Computed values

Bi substituting for Se (site 3 of 5) in Ti2ZrSSe5 (space group P3m1, no. 156) (5% Bi) was studied in r²SCAN, where its density of states within about 0.4 eV of the Fermi energy equals 0.295 states/eV per atom.